Simulation summary

potassium manganese trifluoride in P4/mmm by rSCAN → net magnetization 0.00 μB/atom
manganese aluminum in Pm-3m by WC → net magnetization 0.92 μB/atom
MnTiO3 in R3c by HSEsol → net magnetization 0.00 μB/atom
CaGeV2O8 in C2/c by PBE+U → net magnetization 0.00 μB/atom
Mn3Cu3Sn2 in P4mm by DFT-PBEsol → net magnetization 0.97 μB/atom
westerveldite (iron monoarsenide), +1.6% biaxial strain in the (001) plane, other dimensions held by DFT-PBEsol → net magnetization 0.00 μB/atom
Nb7Fe6 in R-3m by DFT-PBE → net magnetization 0.51 μB/atom
LaNiIn4 in Cmcm by DFT-PBE → net magnetization 0.00 μB/atom